At the r2SCAN level, indium sitting on aluminum or gallium sites where the Al0.25Ga0.75As layer meets the underlying GaAs(001) (at a coverage of 0.78 × 10¹⁴ atoms cm⁻²) shows an interface segregation energy with respect to a bulk-like site in GaAs of -0.03 eV, an interface segregation energy with respect to a bulk-like site in Al0.25Ga0.75As of 0.00 eV and a change in the band offsets of Al0.25Ga0.75As relative to GaAs of 0.00 eV. At the r2SCAN level, N_Ge or N_Si at the Si0.5Ge0.5/Si(111) interface (at a coverage of 1.95 × 10¹⁴ atoms cm⁻²) (remark: another sort of site lies lower; the alloy is an ordered stand-in) shows an energy of segregation from the silicon interior to the interface of -0.17 eV, an interface segregation energy with respect to a bulk-like site in Si0.5Ge0.5 of -0.26 eV and a partitioning energy (bulk Si0.5Ge0.5 minus bulk Si) of 0.08 eV. According to r2SCAN, the Br interstitial at the interface between Si0.75Ge0.25 and the Si(110) substrate (at a coverage of 1.19 × 10¹⁴ atoms cm⁻²) (remark: another sort of site lies lower; the alloy is an ordered stand-in) has an energy of segregation from the silicon interior to the interface of -0.09 eV, an interface segregation energy with respect to a bulk-like site in Si0.75Ge0.25 of 0.02 eV and a partitioning energy (bulk Si0.75Ge0.25 minus bulk Si) of -0.11 eV. According to r2SCAN, CoSi2(111)/Si(111) interface (type B) with Pt substituted for Co (at a coverage of 1.95 × 10¹⁴ atoms cm⁻²) (remark: the contact is strongly strained; an idealized interface; this method failed its lab check) has an interface segregation energy with respect to a bulk-like site in CoSi2 of 0.47 eV. At the r2SCAN level, O in place of N at the interface of Al0.25Ga0.75N on GaN(0001) (2.85×10¹⁴ per cm²) shows an interface segregation energy with respect to a bulk-like site in GaN of 0.03 eV, an interface segregation energy with respect to a bulk-like site in Al0.25Ga0.75N of 0.01 eV and an E(dopant in Al0.25Ga0.75N) − E(dopant in GaN) of 0.01 eV. At the HSE06 level, interstitial H at the Pd(001)/GaN(0001) interface (at a coverage of 1.42 × 10¹⁴ atoms cm⁻²) (remark: the reference site may not be converged; a lone dopant may differ; an idealized interface; the same calculation in r2SCAN failed its lab check on Si and Ge) shows an interface segregation energy with respect to a bulk-like site in GaN of -2.64 eV, an energy of segregation from the palladium interior to the interface of -0.09 eV and a partition energy ΔE (in Pd − in GaN) of -2.55 eV. According to HSE06, interfacial F interstitial, TiSi(111) on Si(001) (at a coverage of 1.12 × 10¹⁴ atoms cm⁻²) (remark: another sort of site lies lower; a nearly equal site gives another shift; an idealized interface; the same calculation in r2SCAN failed its lab check) has an energy of segregation from the silicon interior to the interface of -1.91 eV, an interface segregation energy with respect to a bulk-like site in TiSi of -2.88 eV, a partitioning energy (bulk TiSi minus bulk Si) of 0.97 eV and a change in n-type Schottky barrier height (doped − undoped) of -0.07 eV. At the r2SCAN level, Sn in place of Si at the interface of GaP on Si(001) (0.84×10¹⁴ per cm²) shows an energy of segregation from the silicon interior to the interface of -0.09 eV and a change in the band discontinuities (GaP minus silicon) of 0.01 eV. According to r2SCAN, germanium replacing silicon at the sevenfold interface between CoSi2(001) and Si(001) (at a coverage of 1.69 × 10¹⁴ atoms cm⁻²) (remark: the contact is strongly strained; an idealized interface; this method failed its lab check) has an energy of segregation from the silicon interior to the interface of -0.02 eV, an interface segregation energy with respect to a bulk-like site in CoSi2 of -0.69 eV and a partitioning energy (bulk CoSi2 minus bulk Si) of 0.66 eV. According to HSE06, IrSi(001)/Si(111) interface with Al substituted for Si (at a coverage of 1.3 × 10¹⁴ atoms cm⁻²) (remark: another sort of site lies lower; the contact is strongly strained; an idealized interface; the same calculation in r2SCAN failed its lab check) has an energy of segregation from the silicon interior to the interface of -1.60 eV, an interface segregation energy with respect to a bulk-like site in IrSi of -0.43 eV and a partitioning energy (bulk IrSi minus bulk Si) of -1.17 eV. At the HSE06 level, Pd/GaN junction, Pd(001) on GaN(0001), with Sb_N at the interface (at a coverage of 1.42 × 10¹⁴ atoms cm⁻²) (remark: the reference site may not be converged; a lone dopant may differ; an idealized interface; the same calculation in r2SCAN failed its lab check on Si and Ge) shows an interface segregation energy with respect to a bulk-like site in GaN of -6.28 eV. According to r2SCAN, Sn impurity on a mixed (Ge,Si) site at the interface between NiSi0.5Ge0.5(10-1) and Si0.5Ge0.5(111) (at a coverage of 0.94 × 10¹⁴ atoms cm⁻²) (remark: an idealized interface; this method failed its lab check) has an interface segregation energy with respect to a bulk-like site in Si0.5Ge0.5 of -0.41 eV, an interface segregation energy with respect to a bulk-like site in NiSi0.5Ge0.5 of -0.48 eV and a change in n-type Schottky barrier height (doped − undoped) of -0.02 eV. According to r2SCAN, NiSi(212)/Si(001) interface with Ge substituted for Si (at a coverage of 1.69 × 10¹⁴ atoms cm⁻²) (remark: the contact is strongly strained; an idealized interface; this method failed its lab check) has an energy of segregation from the silicon interior to the interface of -0.05 eV, an interface segregation energy with respect to a bulk-like site in NiSi of -0.46 eV and a partitioning energy (bulk NiSi minus bulk Si) of 0.41 eV. At the r2SCAN level, PtGe2(100)/Ge(001) interface with Sb substituted for Ge (at a coverage of 1.55 × 10¹⁴ atoms cm⁻²) (remark: the contact is strongly strained; the reference site may not be converged; a lone dopant may differ; an idealized interface; this method failed its lab check) shows an energy of segregation from the germanium interior to the interface of -1.34 eV, an interface segregation energy with respect to a bulk-like site in PtGe2 of -0.76 eV and a partitioning energy (bulk PtGe2 minus bulk Ge) of -0.58 eV. According to r2SCAN, Mo substituting for Ti at the TiC(111)/4H-SiC(000-1) interface (at a coverage of 3.05 × 10¹⁴ atoms cm⁻²) (remark: an idealized interface; this method failed its lab check on Si and Ge) has an interface segregation energy with respect to a bulk-like site in TiC of 0.10 eV and a change in n-type Schottky barrier height (doped − undoped) of 0.17 eV. At the HSE06 level, F as an interstitial at the interface of Al0.25Ga0.75As on GaAs(001) (1.56×10¹⁴ per cm²) shows an interface segregation energy with respect to a bulk-like site in GaAs of -0.62 eV, an interface segregation energy with respect to a bulk-like site in Al0.25Ga0.75As of -0.03 eV and an E(dopant in Al0.25Ga0.75As) − E(dopant in GaAs) of -0.59 eV. At the r2SCAN level, K as an interstitial at the interface of SiO2 on Si(001), rough model (0.42×10¹⁴ per cm²) (remark: a nearly equal site gives another shift; an idealized interface; this method failed its lab check) shows an energy of segregation from the silicon interior to the interface of -5.44 eV. At the r2SCAN level, interfacial H interstitial, WSi2(110) on Si(111) (at a coverage of 0.49 × 10¹⁴ atoms cm⁻²) (remark: another sort of site lies lower; a nearly equal site gives another shift; the contact is strongly strained; an idealized interface; this method failed its lab check) shows an energy of segregation from the silicon interior to the interface of -1.34 eV and an interface segregation energy with respect to a bulk-like site in WSi2 of -1.22 eV. According to HSE06, type-B CoSi2(111)/Si(111) interface with Sn substituted for Si (at a coverage of 1.95 × 10¹⁴ atoms cm⁻²) (remark: the contact is strongly strained; an idealized interface; the same calculation in r2SCAN failed its lab check) has an energy of segregation from the silicon interior to the interface of -0.30 eV, an interface segregation energy with respect to a bulk-like site in CoSi2 of -0.98 eV and a partitioning energy (bulk CoSi2 minus bulk Si) of 0.68 eV. According to r2SCAN, TiSi(001)/Si(111) interface with Sb substituted for Si (at a coverage of 0.49 × 10¹⁴ atoms cm⁻²) (remark: the contact is strongly strained; an idealized interface; this method failed its lab check) has an energy of segregation from the silicon interior to the interface of -0.95 eV and an interface segregation energy with respect to a bulk-like site in TiSi of -1.12 eV. At the HSE06 level, Ga in place of Si at the interface of Sc3Si5(11-20) on Si(001) (1.12×10¹⁴ per cm²) (remark: the reference site may not be converged; a lone dopant may differ; an idealized interface; the same calculation in r2SCAN failed its lab check) shows an energy of segregation from the silicon interior to the interface of -1.22 eV, an interface segregation energy with respect to a bulk-like site in Sc3Si5 of -0.05 eV and a partitioning energy (bulk Sc3Si5 minus bulk Si) of -1.17 eV. According to HSE06, Co_Ni at the NiGe(101)/Ge(111) interface (at a coverage of 1.79 × 10¹⁴ atoms cm⁻²) (remark: an idealized interface; the same calculation in r2SCAN failed its lab check) has an interface segregation energy with respect to a bulk-like site in NiGe of -0.18 eV. At the r2SCAN level, La_Ti at the TiSi(111)/Si(001) interface (at a coverage of 0.56 × 10¹⁴ atoms cm⁻²) (remark: an idealized interface; this method failed its lab check) shows an interface segregation energy with respect to a bulk-like site in TiSi of -2.91 eV and a change in n-type Schottky barrier height (doped − undoped) of -0.01 eV. At the HSE06 level, As in place of N at the interface of Al0.25Ga0.75N on GaN(0001) (2.85×10¹⁴ per cm²) shows an interface segregation energy with respect to a bulk-like site in GaN of -0.02 eV, an interface segregation energy with respect to a bulk-like site in Al0.25Ga0.75N of -0.33 eV, an E(dopant in Al0.25Ga0.75N) − E(dopant in GaN) of 0.31 eV and a change in the band offsets of Al0.25Ga0.75N relative to GaN of -0.21 eV.